Calculated properties

aluminum arsenide (AlAs), tantalum dopant on an aluminum site (Ta_Al), charge state +2 / hybrid DFT (HSE06) (remark: from a small supercell, whose images affect the defect strongly) / onsite force constant Φ_ii of the tantalum atom along any direction 17.7 eV/Å²